Simulation summary

According to r2SCAN with HSE06 band edges, Fe_{i} in tetraboron carbide (B4C) (Cm, no. 8) (remark: a lower state may be missing; less sure for a partly filled d or f shell; the host's gap may be too narrow) has a double acceptor level (-1/-2) above Ev of 3.49 eV and a double acceptor level (-1/-2) below Ec of 0.31 eV.
According to HSE06 hybrid DFT, Ge_{Hf} in zircon-type hafnium(IV) silicate (remark: the carriers may be the host's own; a charge may not be stable; the host's gap may be too narrow) has a transition level (+2/0) above Ev of 0.65 eV and a transition level (+2/0) below Ec of 6.57 eV.